Q: What does r²SCAN give for SrHgO2 [R-3m] (T = 300 K)?
A: The frequency ω at which the normalized cumulative κL reaches 50% is 38 cm^-1 and the frequency ω at which the normalized cumulative κL reaches 90% is 115 cm^-1.

Q: What does r²SCAN give for Ca2BeSi2O7 [P-421m] (at 600 K)?
A: The frequency ω at which the normalized cumulative κL reaches 50% is 89 cm^-1 and the frequency ω at which the normalized cumulative κL reaches 90% is 588 cm^-1.

Task: estimate the r²SCAN result for Sr3RuO6 [R-3] (at 300 K).
Answer: frequency ω at which the normalized cumulative κL reaches 50% 47 cm^-1 and frequency ω at which the normalized cumulative κL reaches 90% 118 cm^-1

Q: What does r2SCAN+rVV10 give for TiAt2 [P-3m1] (T = 300 K)?
A: The frequency ω at which the normalized cumulative κL reaches 50% is 36 cm^-1 and the frequency ω at which the normalized cumulative κL reaches 90% is 68 cm^-1.

Q: What does r²SCAN give for Be2SeS [I-42d] (at 600 K)?
A: The frequency ω at which the normalized cumulative κL reaches 50% is 78 cm^-1 and the frequency ω at which the normalized cumulative κL reaches 90% is 163 cm^-1.

Task: estimate the r2SCAN+rVV10 result for Ba2TeS [R-3m] (at 600 K).
Answer: frequency ω at which the normalized cumulative κL reaches 50% 43 cm^-1 and frequency ω at which the normalized cumulative κL reaches 90% 85 cm^-1

Task: estimate the r²SCAN result for Ba3SrMg2Si4O14 [Cm] (at 600 K).
Answer: frequency ω at which the normalized cumulative κL reaches 50% 54 cm^-1 and frequency ω at which the normalized cumulative κL reaches 90% 486 cm^-1

Task: estimate the r2SCAN+U result for Ca2NiPtO6 [P2_1/c] (T = 600 K).
Answer: frequency ω at which the normalized cumulative κL reaches 50% 65 cm^-1 and frequency ω at which the normalized cumulative κL reaches 90% 199 cm^-1